First-principles data

Si(110):H, one H on each top Si atom, after substituting F for 7.2 H per nm², removal of one surface atom as SiF4(g), 1.25 nm² cell | HSE06//r²SCAN+rVV10 (remark: not checked against measurements; an upper bound) | removal energy at the easiest site found, with any ligands taken from the surface 2.97 eV